Simulation summary

Calculations on rhombohedral ordered Cd0.4Zn0.6S0.8Se0.2 (space group R3m, rhombohedral) (-3.6% (0001) biaxial strain) with PET-OMat-S (machine-learned potential) yield a V/N of 22 A^3/atom.
Calculations on orthorhombic PbSnF4 (space group C222_1, orthorhombic) (-1% (010) biaxial strain) with DFT-PBEsol yield a V/N of 17 A^3/atom.